Simulation summary

[r²SCAN molecular dynamics] aminated monoclinic HfO2(001), with 3.8 bridging NH2 and 3.8 bridging OH per nm², one impact of a neutral 25 eV Ar atom, incident along the normal, aimed at a point 0.1 Å from the highest Hf atom, on a line that passes 1.90 Å from H 1.2 Å above the top and 1.82 Å from N 0.4 Å above the top, slab at 0 K (remark: not checked against measurements; one trajectory, not a mean): number of substrate bonds left broken = 0.00
[r²SCAN molecular dynamics] GaN(0001), with three Cl for every four top Ga atoms, one impact of a neutral 15 eV Ar atom, incident along the normal, aimed at a point 0.1 Å from the highest atom, which is Cl, on a line that passes 0.13 Å from Cl 2.1 Å above the top and 0.40 Å from Ga at the top, slab at 0 K (remark: not checked against measurements; one trajectory, not a mean): count of broken slab bonds among the remaining atoms after relaxation = 6, number of bonds newly made in the slab between the atoms left, after relaxation = 6
[r²SCAN molecular dynamics] tungsten (110) after deposition of 14.2 F per nm² onto the bare surface, one impact of a neutral 15 eV Ar atom, incident along the normal, aimed at a point 0.1 Å from the middle of the widest gap between the top atoms, on a line that passes 1.92 Å from F 1.6 Å above the top and 1.74 Å from F 1.2 Å above the top, slab at 0 K (remark: not checked against measurements; one trajectory, not a mean): count of broken slab bonds among the remaining atoms after relaxation = 1, number of bonds newly made in the slab between the atoms left, after relaxation = 1